Simulation summary

* InSb3P2As2 (space group Cm): PBEsol+D3(BJ) density of states within about 0.2 eV of the Fermi energy 0.295 states/eV per atom
* Zn2ZrO4 (space group Fd-3m): DFT (PBEsol) B0 168 GPa
* IrGaS (space group Pmn21): DFT (PBEsol) B0 152 GPa
* NiRu3Y2 (space group R-3m): r2SCAN meta-GGA electron-phonon resistivity at 300 K 37.3 μΩ cm
* Zn3CaBa2O3S3 (space group R3), -3% biaxial strain parallel to (0001): DFT (PBEsol) strain energy per atom 14.81 meV/atom, mean in-plane stress (negative in compression) -4.193 GPa
* TiZrN (space group Cmmm): r2SCAN meta-GGA mean Ti–neighbor distance (3 nearest neighbors) 2.110 Å
* beryllium telluride (space group Fm-3m): RPA@r2SCAN ΔHf 0.04 eV atom⁻¹
* PtAgSb (space group F-43m), using the CuPtSb cell parameters: r2SCAN meta-GGA mean nearest-neighbor separation 2.639 Å, average nearest-neighbor distance at the 4-coordinate Ag site 2.639 Å
* FeSc3O (space group Pm-3m), -1.5% biaxial strain parallel to (111): LDA+SOC net spin moment 0.25 μ_B/atom
* Co5Si (space group Cmmm): PBEsol+SOC theoretical band-gap energy 0.00 eV
* BiInF6 (space group R-3): DFT (PBEsol) average ε∞ 2.557, n_avg (long-wavelength limit, mean over directions) 1.599, birefringence Δn (ne − no) 0.016
* PtCoF6 (space group R-3), P = 3 GPa: vdW-DF-cx+U maximum site-projected spin moment 2.809 μB
* TiTlAuAg2O4 (space group P-42m): HSE06 hybrid DFT (remark: without LO-TO splitting) highest phonon wavenumber at q = 0 (without LO–TO splitting) 656 cm^-1
* Zr3NbC2N2 (space group P-6m2): rev-vdW-DF2 density of states within about 0.2 eV of the Fermi energy 0.373 states/eV per atom
* CdSnSeTe (space group Pmc21), using the SnGeSeTe cell parameters: rVV10 density of states within about 0.2 eV of the Fermi energy 0.150 states/eV per atom
* PbLi2S3 (space group Imm2), using the Li2SnS3 cell parameters: HSE06 hybrid DFT theoretical min. direct gap 2.075 eV
* ZnNiNa2O4 (space group P2/m), ε_[100] = -1.2%, uniaxial: r2SCAN+rVV10 theoretical band-gap energy 0.00 eV
* HfNb2TaC4 (space group Pmmm), on the lattice of TiNb2TaC4: r2SCAN meta-GGA electron-phonon interaction constant lambda 0.736, electron mean free path (EMFP) at 300 K 4.798 nm
* Al2TeSe (space group C2): r2SCAN meta-GGA mean Te–neighbor distance (6 nearest neighbors) 2.882 Å, mean Se–neighbor distance (6 nearest neighbors) 2.785 Å
* WVS2Te2 (space group P-6m2): r2SCAN+rVV10 ρ 7.149 g/cm^3, mean nearest-neighbor separation 2.562 Å, cell length a 3.372 Å, unit-cell parameter c 13.07 Å, average nearest-neighbor distance at the 6-coordinate V site 2.419 Å
* GaNb2Ti (space group P42/mmc): MACE-MPA-0 (machine-learned potential) elastic stiffness c44 51.40 GPa, ν (Hill average) 0.301, polycrystalline longitudinal sound velocity 5.260 km/s, transverse sound velocity vt of the polycrystalline aggregate 2.805 km/s, θD from elastic constants 362.2 K
* Pb3Cu2GeAs6 (space group P1): r2SCAN meta-GGA mean Pb–neighbor distance (4 nearest neighbors) 2.745 Å
* CsRb3K2As2 (space group P3m1), at 3 GPa: DFT (PBEsol) mean atomic volume 34.2 Å³/atom
* Nb2MoSi2 (space group P4/mbm): DFT-LDA density of states within about 0.2 eV of the Fermi energy 0.625 states/eV per atom